Simulation summary

amorphous In-Ga-Zn oxide (In:Ga:Zn = 3:1:2), O atom (bonded to 1 In, 1 Ga and 1 Zn; to 2 In, 1 Ga and 1 Zn without the defect; 2.90 Å from the defect) at interstitial H (charge -1; as H on metal; nearest metals Zn at 1.7 Å, In at 1.9 Å, In at 2.2 Å, In at 2.8 Å and In at 3.2 Å) by r2SCAN (remark: such values missed their lab check; a learned potential made the glass; usually not the lowest form at this charge) → ¹⁷O quadrupolar coupling constant C_Q 2.69 MHz, η (EFG) 0.88